Computed values

compound & symmetry & case & theory & remark & result & measured \\
\hline
Nb$_{5}$Tl & #65 & - & rSCAN & - & density of states within about 0.4 eV of the Fermi level 0.794 states/eV per atom & - \\
MoPd6Zn & P4/mmm & neutral Zn-on-Mo antisite, 32-atom cell & GGA-PBEsol & - & density of states within about 0.4 eV of the Fermi level 0.688 states/eV per atom & - \\
W$_{3}$MoRu$_{12}$ & #25 & neutral V$_{Ru}$ (site 2 of 8), 32-atom cell & r2SCAN meta-GGA & - & density of states within about 0.4 eV of the Fermi level 0.948 states/eV per atom & - \\
Ba$_{3}$Ta$_{2}$O$_{7}$ & #139 & neutral C$_{i}$, 24-atom cell & TM & - & density of states within about 0.4 eV of the Fermi level 0.230 states/eV per atom & - \\
fluorite-type PtSn2 & Fm-3m & Y substituting for Pt, 1 in 8 & GGA-PBEsol & - & density of states within about 0.4 eV of the Fermi level 0.407 states/eV per atom & - \\
LaAl$_{2}$Si$_{2}$ & #139 & neutral V$_{La}$, 45-atom cell & WC & - & density of states within about 0.4 eV of the Fermi level 0.446 states/eV per atom & - \\
LaRhGa$_{5}$ & #123 & - & r²SCAN+SOC & - & density of states within about 0.4 eV of the Fermi level 0.323 states/eV per atom & - \\
AuCu & #221 & Zr$_{Au}$, 1 in 16 & HSE06 hybrid DFT & - & density of states within about 0.4 eV of the Fermi level 0.239 states/eV per atom & - \\
ZnC & #194 & - & r²SCAN+rVV10 & - & density of states within about 0.4 eV of the Fermi level 0.137 states/eV per atom & - \\
BaSrMgTaO$_{6}$ & #216 & neutral V$_{O}$, 40-atom cell & GGA-PBEsol & - & density of states within about 0.4 eV of the Fermi level 0.548 states/eV per atom & - \\
hR24-tungsten triboride & - & vanadium-on-W substitution, 25% V & SG4 & - & density of states within about 0.4 eV of the Fermi level 0.112 states/eV per atom & - \\
Sc$_{2}$SbS & #62 & - & EV93 & - & density of states within about 0.4 eV of the Fermi level 0.454 states/eV per atom & - \\
Pt2Bi3Te & P-3 & - & GGA-PBEsol & - & density of states within about 0.4 eV of the Fermi level 0.461 states/eV per atom & - \\
MnFeAs & F-43m & - & r2SCAN meta-GGA & doubtful & density of states within about 0.4 eV of the Fermi level 0.731 states/eV per atom; spin polarisation near the Fermi level 88.66 %; largest spin moment on one atom 3.534 μB & MnFeAs (tetragonal, P4/nmm): ordered moment 3.6 μB (for Mn, 290 K) \\
Mo2GaC MAX phase & P63/mmc & Si substituting for C, 1 in 8 & GGA-PBEsol & - & density of states within about 0.4 eV of the Fermi level 0.546 states/eV per atom & - \\
CaY2SnN & P4/mmm & neutral B interstitial, 30-atom cell & v2-sregTM & - & density of states within about 0.4 eV of the Fermi level 0.335 states/eV per atom & - \\
Ni$_{2}$GaGeO$_{6}$ & #146 & In$_{Ga}$, 1 in 4 & DFT-LDA & - & density of states within about 0.4 eV of the Fermi level 0.284 states/eV per atom; spin polarisation near the Fermi level 56.16 %; net spin moment of the cell 11.93 μB; largest spin moment on one atom 1.258 μB & - \\
Hf12TiAl3 & P4/mmm & Cd substituting for Al (site 1 of 2), 1 in 6 & GGA-PBEsol & - & density of states within about 0.4 eV of the Fermi level 0.964 states/eV per atom & - \\
Ba$_{6}$Bi$_{3}$O$_{2}$ & #139 & neutral V$_{O}$, 33-atom cell & vdW-DF-C09 & - & density of states within about 0.4 eV of the Fermi level 0.452 states/eV per atom & - \\
Nb$_{10}$Ga$_{6}$C & #162 & Ti$_{Nb}$ (site 1 of 3), 1 in 30 & r²SCAN+D3(BJ)-ATM & - & density of states within about 0.4 eV of the Fermi level 0.535 states/eV per atom & - \\
W$_{2}$Ir$_{3}$Co$_{3}$ & #38 & - & GGA-PBEsol & - & density of states within about 0.4 eV of the Fermi level 0.723 states/eV per atom; spin polarisation near the Fermi level -0.33 %; largest spin moment on one atom 0.500 μB & - \\
V$_{13}$W$_{3}$ & #38 & - & r²SCAN+SOC & - & density of states within about 0.4 eV of the Fermi level 1.363 states/eV per atom & - \\
Mg$_{2}$Pd$_{5}$Al & #55 & - & HSE06 hybrid DFT & - & density of states within about 0.4 eV of the Fermi level 0.181 states/eV per atom & - \\
Nb$_{3}$WSeTe$_{7}$ & #8 & Sb$_{Se}$, 1 in 4 & r²SCAN+rVV10 & doubtful: the cells may differ in a second way, such as a distortion that only some of them made, so their differences needn't come from the stated change & density of states within about 0.4 eV of the Fermi level 0.595 states/eV per atom & - \\
Ta$_{6}$MnFeIr$_{8}$ & #71 & - & GGA-PBEsol & - & density of states within about 0.4 eV of the Fermi level 0.668 states/eV per atom; spin polarisation near the Fermi level -0.92 %; largest spin moment on one atom 1.437 μB; energy of mixing from Ta3MnIr4 and Ta3FeIr4 in the Cmmm structure -1.133 meV/atom & - \\
Y5PdAl4 & P4/mmm & neutral C interstitial, 40-atom cell & r2SCAN meta-GGA & - & density of states within about 0.4 eV of the Fermi level 0.437 states/eV per atom & - \\
D019 WCo$_{3}$ & - & Nb$_{W}$, 1 in 6 & GGA-PBEsol & - & density of states within about 0.4 eV of the Fermi level 0.843 states/eV per atom; spin polarisation near the Fermi level -4.45 %; net spin moment of the cell 4.253 μB; largest spin moment on one atom 0.307 μB & - \\
ScTiP & #129 & - & r²SCAN+D3(BJ) & - & density of states within about 0.4 eV of the Fermi level 0.740 states/eV per atom & - \\
MgTi$_{2}$Ni$_{3}$ & #123 & - & OFR2 & - & density of states within about 0.4 eV of the Fermi level 0.908 states/eV per atom & - \\
NiB$_{4}$ & #166 & Ga$_{B}$ (7-fold site), 1 in 52 & HSE06 hybrid DFT & - & density of states within about 0.4 eV of the Fermi level 0.102 states/eV per atom & - \\
Sr$_{2}$Pt$_{3}$InGe$_{4}$ & #115 & neutral V$_{Sr}$, 30-atom cell & GGA-PBEsol & - & density of states within about 0.4 eV of the Fermi level 0.448 states/eV per atom & - \\
Zr$_{3}$Te & #123 & Se$_{Te}$, 1 in 8 & GGA-PBEsol & - & density of states within about 0.4 eV of the Fermi level 0.917 states/eV per atom & - \\